DFT results

| Crystal | Symmetry | Case | Functional | Remark | Result |
|---|---|---|---|---|---|
| AlO<sub>7</sub>Si<sub>2</sub>Y | C2, No. 5 | keeping the YScSi<sub>2</sub>O<sub>7</sub> lattice | PBE | - | avg. NN distance r<sub>NN</sub> 1.755 Å; mean bond length between the Al site and its 6 nearest neighbours 2.050 Å |
| AlAsIn<sub>2</sub>P<sub>2</sub> | I-4m2, No. 119 | keeping the In<sub>2</sub>GaP<sub>2</sub>As lattice | PBEsol | - | avg. NN distance r<sub>NN</sub> 2.482 Å; mean bond length between the Al site and its 4 nearest neighbours 2.403 Å |
| AsClTe | - | two-dimensional structure | r2SCAN | doubtful | avg. NN distance r<sub>NN</sub> 2.361 Å; lattice parameter b 7.072 Å; mean distance between the As site and its first-shell neighbors 2.235 Å |
| Se<sub>2</sub>Te<sub>2</sub>WZr | P3m1, No. 156 | keeping the WMoSe<sub>2</sub>Te<sub>2</sub> lattice | rVV10 | - | avg. NN distance r<sub>NN</sub> 2.695 Å; mean bond length between the Zr site and its 6 nearest neighbours 2.802 Å |
| HfO<sub>4</sub>Si | I4<sub>1</sub>/amd, No. 141 | [100] axis strained by +3.6%, remaining dimensions unchanged | PBE | - | avg. NN distance r<sub>NN</sub> 1.732 Å; minimum first-shell coordination distance d<sub>min</sub> of O 1.648 Å; longest center-to-vertex distance in the O coordination polyhedron 1.650 Å |
| GeHfO<sub>8</sub>Si<sub>2</sub> | P2, No. 3 | keeping the HfSnSi<sub>2</sub>O<sub>8</sub> lattice | r2SCAN | - | avg. NN distance r<sub>NN</sub> 1.851 Å; mean bond length between the Ge site and its 6 nearest neighbours 1.949 Å |
| FeS | - | two-dimensional structure | PBE | - | avg. NN distance r<sub>NN</sub> 2.170 Å; thickness excluding van der Waals radii 2.436 Å; length of lattice vector a 3.591 Å; mean bond length between the S site and its 4 nearest neighbours 2.170 Å |
| full-Heusler Fe<sub>2</sub>SnTi | - | -2.4% (001) biaxial strain, out-of-plane dimension fixed | r2SCAN | - | avg. NN distance r<sub>NN</sub> 2.554 Å; minimum first-shell coordination distance d<sub>min</sub> of Ti 2.554 Å; longest center-to-vertex distance in the Ti coordination polyhedron 2.554 Å |